{"formula": "a-In-Zn-O (cation ratio In:Zn = 1:2)", "case": "O atom (bonded to 1 In and 3 Zn; 3.06 Å from the defect) at an O vacancy holding one H (charge -1; as H on metal; the missing O was bonded to 4 Zn; nearest metals Zn at 1.7 Å, Zn at 1.8 Å, Zn at 2.3 Å, Zn at 3.2 Å and Zn at 3.4 Å)", "xc": "r2SCAN meta-GGA", "remark": "such values missed their lab check; a learned potential made the glass; it may ionize in a larger cell; metals trap two of the electrons, and in HSE06 such forms are almost never as stable as charge +1; includes a lasting rearrangement of the glass", "C_Q (e²qQ/h) of ¹⁷O [MHz]": 2.43, "EFG asymmetry parameter η": 0.68}
{"formula": "amorphous multicomponent oxide with In, Ga and Zn cations in a mole ratio of 10:1:1", "case": "O atom (bonded to 3 In; 3.56 Å from the defect) at an O vacancy with one H 3.6 Å away (charge -1; as H on metal; the missing O was bonded to 3 In and 1 Zn; the metals nearest to the vacant site are In at 1.7 Å, In at 2.0 Å, In at 2.3 Å, In at 3.5 Å and In at 3.9 Å)", "xc": "LAK on r²SCAN geometries", "remark": "such values missed their lab check; a learned potential made the glass; it may ionize in a larger cell; metals trap two of the electrons, and in HSE06 such forms are almost never as stable as charge +1", "C_Q (e²qQ/h) of ¹⁷O [MHz]": -4.79}
{"formula": "amorphous In-Ga oxide (In:Ga = 1:1)", "case": "O atom (bonded to 3 In at 2.05 to 2.12 Å), defect-free, quenched sample 5", "xc": "LAK on r²SCAN geometries", "remark": "such values missed their lab check; a learned potential made the glass", "C_Q (e²qQ/h) of ¹⁷O [MHz]": 4.20}
{"formula": "amorphous multicomponent oxide with In, Ga and Zn cations in a mole ratio of 2:1:1", "case": "O atom (neighbours Ga at 1.80 Å (which has 4 O), Ga at 1.89 Å (5 O), In at 2.13 Å (6 O); 3.46 Å from the defect) at an O vacancy holding one H (charge +1; as H on metal; the missing O was bonded to 1 In, 2 Ga and 1 Zn; nearest metals Ga at 1.8 Å, Zn at 1.8 Å, In at 2.2 Å, Ga at 2.9 Å and In at 3.7 Å)", "xc": "r2SCAN meta-GGA", "remark": "such values missed their lab check; a learned potential made the glass", "C_Q (e²qQ/h) of ¹⁷O [MHz]": 4.41, "EFG asymmetry parameter η": 0.59}
{"formula": "amorphous multicomponent oxide with In, Ga and Zn cations in a mole ratio of 1:2:1", "case": "O atom (bonded to 1 In and 2 Ga; 2.98 Å from the defect) at interstitial H (charge -1; as H on metal; nearest metals Ga at 1.7 Å, In at 2.1 Å, Zn at 3.5 Å, Ga at 3.6 Å and Ga at 3.8 Å)", "xc": "HSE06 on r²SCAN geometries", "remark": "such values missed their lab check; a learned potential made the glass; usually not the lowest form at this charge; includes a lasting rearrangement of the glass", "C_Q (e²qQ/h) of ¹⁷O [MHz]": 6.18}
{"formula": "a-Ga-Zn-O (cation ratio Ga:Zn = 1:5)", "case": "O atom (bonded to 4 Zn; 3.99 Å from the defect) at interstitial H (charge +1; as a hydroxyl; nearest metals Zn at 2.5 Å, Zn at 2.5 Å, Ga at 2.7 Å, Zn at 2.9 Å and Zn at 3.3 Å)", "xc": "HSE06 on r²SCAN geometries", "remark": "such values missed their lab check; a learned potential made the glass; the sign means little, as η is near 1", "C_Q (e²qQ/h) of ¹⁷O [MHz]": -1.33}
{"formula": "amorphous In-Ga-Zn oxide (In:Ga:Zn = 1:4:1)", "case": "O atom (bonded to 3 Ga; 2.84 Å from the defect) at an O vacancy (charge +2; the missing O was bonded to 3 Ga; nearest metals Ga at 2.4 Å, Ga at 2.7 Å, Ga at 2.9 Å, Ga at 3.3 Å and Ga at 3.5 Å)", "xc": "HSE06 on r²SCAN geometries", "remark": "such values missed their lab check; a learned potential made the glass", "C_Q (e²qQ/h) of ¹⁷O [MHz]": 4.95}
{"formula": "amorphous multicomponent oxide with In, Ga and Zn cations in a mole ratio of 2:1:2", "case": "O atom (bonded to 2 In, 1 Ga and 1 Zn; 3.43 Å from the defect) at interstitial H (charge +1; as a hydroxyl; nearest metals Ga at 2.5 Å, Ga at 2.5 Å, Zn at 2.6 Å, In at 2.7 Å and In at 2.7 Å)", "xc": "HSE06 on r²SCAN geometries", "remark": "such values missed their lab check; a learned potential made the glass; includes a lasting rearrangement of the glass", "C_Q (e²qQ/h) of ¹⁷O [MHz]": -2.08}
{"formula": "a-In-Ga-O (cation ratio In:Ga = 1:2)", "case": "O atom (bonded to 3 Ga; 2.98 Å from the defect) at interstitial H (charge +1; as a hydroxyl; nearest metals Ga at 2.6 Å, Ga at 2.6 Å, Ga at 2.7 Å, Ga at 3.1 Å and In at 3.3 Å)", "xc": "LAK on r²SCAN geometries", "remark": "such values missed their lab check; a learned potential made the glass; includes a lasting rearrangement of the glass", "C_Q (e²qQ/h) of ¹⁷O [MHz]": 5.83}
{"formula": "amorphous In-Ga-Zn oxide (In:Ga:Zn = 1:1:2)", "case": "O atom (bonded to 2 In and 2 Zn; 2.81 Å from the defect) at an O vacancy with one H 2.4 Å away (charge -1; as H on metal; the missing O was bonded to 1 In, 1 Ga and 2 Zn; the metals nearest to the vacant site are Zn at 1.5 Å, Zn at 1.6 Å, In at 2.0 Å, Ga at 3.0 Å and Ga at 3.6 Å)", "xc": "LAK on r²SCAN geometries", "remark": "such values missed their lab check; a learned potential made the glass; it may ionize in a larger cell; metals trap two of the electrons, and in HSE06 such forms are almost never as stable as charge +1; includes a lasting rearrangement of the glass", "C_Q (e²qQ/h) of ¹⁷O [MHz]": 2.24}
{"formula": "amorphous In-Zn oxide (In:Zn = 1:3)", "case": "O atom (bonded to 1 In and 3 Zn; 3.02 Å from the defect) at an O vacancy with one H 3.4 Å away (charge -1; as H on metal; the missing O was bonded to 3 In and 1 Zn; the metals nearest to the vacant site are In at 1.7 Å, Zn at 2.0 Å, Zn at 2.2 Å, Zn at 2.7 Å and Zn at 3.0 Å)", "xc": "HSE06 on r²SCAN geometries", "remark": "such values missed their lab check; a learned potential made the glass; it may ionize in a larger cell; metals trap two of the electrons, and in HSE06 such forms are almost never as stable as charge +1", "C_Q (e²qQ/h) of ¹⁷O [MHz]": -2.52}
{"formula": "amorphous In-Ga-Zn oxide (In:Ga:Zn = 2:3:1)", "case": "O atom (bonded to 1 In, 1 Ga and 1 Zn; 2.04 Å from the defect) at interstitial H (charge +1; as a hydroxyl; nearest metals In at 2.5 Å, In at 2.6 Å, In at 2.8 Å, In at 2.9 Å and Ga at 3.1 Å)", "xc": "HSE06 on r²SCAN geometries", "remark": "such values missed their lab check; a learned potential made the glass", "C_Q (e²qQ/h) of ¹⁷O [MHz]": 3.05}